1. SrSnV2O8 (C2/c, #15): r2SCAN with HSE06 band edges (remark: only lower bounds) p-type pinning energy E_pin(p) − E_VBM 1.60 eV, n-type doping limit below the CBM 0.66 eV
2. HgCd3S4 (P-43m, #215), Cd-site vacancy (V(Cd)), in the growth limit that most favours this defect: r2SCAN+rVV10 with HSE06 band edges (remark: further charges may be stable) E_form at the VBM (q = +4) 0.71 eV, E_form at the VBM (q = +2) 1.05 eV, E_form at the VBM (q = 0) 2.08 eV, E_form at the VBM (q = -2) 3.83 eV
3. Zn2SeS (P3m1, #156), Se-site vacancy (V(Se)): HSE (2+/0) thermodynamic transition level above the valence band edge 1.17 eV, (2+/0) thermodynamic transition level below the conduction band edge 1.49 eV, (0/2-) thermodynamic transition level above the valence band edge 2.64 eV, (0/2-) thermodynamic transition level below the conduction band edge 0.01 eV
4. InAl2P3 (Cc, #9), C at the P position (C(P)), Wyck. 4a, frac. coords. 0.11 0.42 0.37, most defect-favoring growth limit: r2SCAN with HSE06 band edges E_form at the VBM (q = +1) 3.17 eV, E_form at the VBM (q = 0) 2.77 eV, E_form at the VBM (q = -1) 2.83 eV
5. PrTeCl (101) (P4/nmm, #129), top layer Te, then Cl: r2SCAN+rVV10 (remark: 4f levels left out) mean tensile surface stress (τ11 + τ22)/2 1.7 N/m
6. CaAlO(BO3) (Ccc2, #37), Si at the B position (Si(B)): r2SCAN with HSE06 band edges (remark: further charges may be stable) (+/-) thermodynamic transition level above the valence band edge 4.98 eV, (+/-) thermodynamic transition level below the conduction band edge 1.61 eV
7. BiSbSe3 (102) (Pnma, #62), top layer Se, then Bi, from the bulk band edges: HSE ionization potential (IP) 5.50 eV
8. CoCl2·H2O (Pna21), (010) surface, ending in H over O, from the bulk band edges: HSE electron affinity χ 3.02 eV
9. Ag3Rh(PO4)2 (110) (C2/m, #12), top layer AgO (out of AgPO), then P (out of AgPO) and 2 O, from the bulk band edges: HSE electron affinity χ 4.03 eV
10. CaMo6S8 (R-3), neutral S vacancy, site 6c at 0 0 0.24, S-rich: r²SCAN unrelaxed formation energy E_f 3.27 eV, change in total magnetization 0.0 μ_B
11. Y2MoTe3O12 (Pnma, #62), neutral Mo-site vacancy (V(Mo)), molybdenum chemical potential at its upper limit: r2SCAN+rVV10 formation enthalpy 10.61 eV
12. lanthanum fluoride selenide (LaSeF) (P63/mmc, #194), Se-site vacancy (V(Se)), in the growth limit that most favours this defect: r2SCAN with HSE06 band edges (remark: further charges may be stable) defect formation energy at mid-gap -0.50 eV
13. Mg8Ga (100) (I4/mmm, #139), top layer a half-occupied layer of Mg2Ga, then 2 Mg: r²SCAN outward shift δz of outer Mg atoms with respect to mid-slab -0.06 angstrom, outward shift δz of outer Ga atoms with respect to mid-slab -0.39 angstrom
14. anatase titania (I41/amd, #141), Mo at the Ti position (Mo(Ti)): DD-RSH-CAM (remark: further charges may be stable) ZPL position for hole capture by a center of charge +1 3.04 eV, lattice relaxation energy for hole capture by the +1 charge state 1.03 eV, average phonon energy for hole capture in charge state +1 88 meV, lower-bound estimate of the Huang–Rhys parameter S for hole trapping in charge state +1 11.7, ΔEb (classical, nonradiative hole capture, q = +1) 0.98 eV, photoluminescence peak energy for radiative recombination of a valence-band hole with the defect in charge state +1 2.01 eV
15. Sr2Hf3O8 (C2/m, #12), interstitial O (O(i)): r2SCAN with HSE06 band edges (2+/+) thermodynamic transition level above the valence band edge 0.56 eV, (2+/+) thermodynamic transition level below the conduction band edge 5.39 eV, (+/0) thermodynamic transition level above the valence band edge 0.91 eV, (+/0) thermodynamic transition level below the conduction band edge 5.04 eV, (0/-) thermodynamic transition level above the valence band edge 2.63 eV, (0/-) thermodynamic transition level below the conduction band edge 3.32 eV
16. Li4Ta3NbO12 (R3, #146), Eu at the Li position (Eu(Li)), 3a (0, 0, 0): r2SCAN with HSE06 band edges (remark: further charges may be stable) (3+/2+) thermodynamic transition level above the valence band edge 0.75 eV, (3+/2+) thermodynamic transition level below the conduction band edge 4.43 eV, (2+/+) thermodynamic transition level above the valence band edge 3.34 eV, (2+/+) thermodynamic transition level below the conduction band edge 1.85 eV